Simulation summary

Ru$_{6}$Ag$_{5}$Zn$_{2}$Al$_{2}$Ge$_{3}$ (P4/mmm)
functional: GGA-PBEsol
resistivity at 300 K of a square wire 8 nm wide: 20.5 μΩ cm

Na$_{2}$TaWO$_{6}$ (R$\bar{3}$)
functional: GGA-PBEsol
resistivity at 300 K of a square wire 8 nm wide: 36.1 μΩ cm

Y$_{5}$SeS$_{4}$ (I4/m)
functional: GGA-PBEsol
resistivity at 300 K of a square wire 8 nm wide: 30.8 μΩ cm

TbB$_{2}$C$_{2}$ (P4/mbm)
functional: GGA-PBEsol
resistivity at 300 K of a square wire 8 nm wide: 31.2 μΩ cm

tetragonal SmPd₅Ag₂ (No. 139)
functional: GGA-PBEsol
resistivity at 300 K of a square wire 8 nm wide: 30.5 μΩ cm

orthorhombic NiGe (Pnma)
functional: GGA-PBEsol
resistivity at 300 K of a square wire 8 nm wide: 19.9 μΩ cm

Li$_{2}$Y$_{6}$N$_{7}$ (R$\bar{3}$m)
functional: GGA-PBEsol
resistivity at 300 K of a square wire 8 nm wide: 98.0 μΩ cm

VOs3B8 (P63/mmc)
functional: GGA-PBEsol
resistivity at 300 K of a square wire 8 nm wide: 9.8 μΩ cm

MgCoAl4 (Pmma)
functional: GGA-PBEsol
resistivity at 300 K of a square wire 8 nm wide: 20.9 μΩ cm

Na2Ca2N (P-3m1)
functional: GGA-PBEsol
resistivity at 300 K of a square wire 8 nm wide: 15.6 μΩ cm

SrC$_{6}$F (P$\bar{6}$m2)
functional: GGA-PBEsol
resistivity at 300 K of a square wire 8 nm wide: 13.7 μΩ cm

MgZn2-type ScTc$_{2}$
functional: GGA-PBEsol
resistivity at 300 K of a square wire 8 nm wide: 73.4 μΩ cm

Sc3ZnAl7Ge (Pmmm)
functional: GGA-PBEsol
resistivity at 300 K of a square wire 8 nm wide: 25.7 μΩ cm

CoCuAl$_{3}$ (P3m1)
functional: GGA-PBEsol
resistivity at 300 K of a square wire 8 nm wide: 22.8 μΩ cm

TcAl$_{2}$ (P6$_{2}$22)
functional: GGA-PBEsol
resistivity at 300 K of a square wire 8 nm wide: 53.5 μΩ cm

Mg$_{3}$Pd$_{6}$Sn (P4/mmm)
functional: GGA-PBEsol
resistivity at 300 K of a square wire 8 nm wide: 39.2 μΩ cm